r²SCAN+rVV10 predicts that KZnSeF in P4/nmm has a net magnetization of 0.0 μ_B/atom.
r²SCAN+U+rVV10 gives HgFeF6 in P-1 a net magnetization of 0.0 μ_B/atom.
DFT-r2SCAN gives LuW5B4 in Pmmm a net magnetization of 0.0 μ_B/atom.
DFT-r2SCAN predicts that Li4BeZnGe2 in P-6m2 has a net magnetization of 0.0 μ_B/atom.
r²SCAN+rVV10 predicts that BeIn$_2$At$_4$ in Fddd has a net magnetization of 0.0 μ_B/atom.